{"compound": "unsupported (112̄0) nanosheet of 10 cation layers taken from the wurtzite polymorph of ZnO (P6_3mc)", "system": "clean surface", "method": "r²SCAN+rVV10", "remark": "not checked against measurements", "surface stress along the 5.20 Å cell edge (tensile positive) [N/m]": -0.79, "surface stress τ transverse to the 5.20 Å unit-cell edge (τ > 0 tensile) [N/m]": -0.22, "magnitude of the shear component of the surface stress along the 5.20 Å axis [N/m]": 0.00}
{"compound": "freestanding (100)-oriented tetragonal ZrO₂ (P42/nmc) thin film with a thickness of 8 cation layers", "system": "orientation given for a 3.6 × 3.6 × 5.2 Å bulk cell, excess oxygen bound as peroxide, 3 O per 37 Å² cell on each surface", "method": "r²SCAN+rVV10", "remark": "not checked against measurements; it may have no barrier to the lower form; only metastable", "surface stress along the 5.20 Å cell edge (tensile positive) [N/m]": -0.63, "surface stress τ transverse to the 5.20 Å unit-cell edge (τ > 0 tensile) [N/m]": 2.58, "magnitude of the shear component of the surface stress along the 5.20 Å axis [N/m]": 0.88}